r2SCAN+D4 gives a (0001)-oriented surface of niobium telluride NbTe2 (space group P6_3/mmc) a surface energy σ of 0.14 J/m^2.

r2SCAN+U gives the (001) surface of PbMg24Zn4Ni3O32 (space group I4/mmm) a surface energy σ of 0.73 J/m^2.

PBEsol gives a (211)-oriented surface of sodium boride NaB6 (space group Pm-3m) a surface energy σ of 1.72 J/m^2.

r2SCAN gives a (10-12)-oriented surface of intermetallic Nb2Co3Ga (space group P6_3/mmc) a surface energy σ of 2.54 J/m^2.

r2SCAN gives a (100)-oriented surface of gallium aluminum selenide GaAlSe3 (space group Cc) a surface energy σ of 0.48 J/m^2.

r2SCAN+rVV10 predicts that a (321)-oriented surface of CsCl-type LaTl (space group Pm-3m) has a surface energy σ of 0.95 J/m^2.

r2SCAN predicts that the (111) surface of Re2FeGe (space group I-4m2) has a surface energy σ of 1.77 J/m^2.

LDA gives a (010)-oriented surface of zinc tungsten nitride Zn3WN4 (space group Pmn2_1) a surface energy σ of 1.08 J/m^2.

r2SCAN gives a (211)-oriented surface of ZnSiAsP (space group I2_12_12_1) a surface energy σ of 0.93 J/m^2.

r2SCAN predicts that a (012)-oriented surface of tantalum iron silicide TaFeSi2 (space group Immm) has a surface energy σ of 2.25 J/m^2.

r2SCAN+rVV10 predicts that the (11-1) surface of AlCl3 (space group C2/m) has a surface energy σ of 0.25 J/m^2.

r2SCAN gives a (311)-oriented surface of Co2GeO4 (space group Fd-3m) a surface energy σ of 1.38 J/m^2.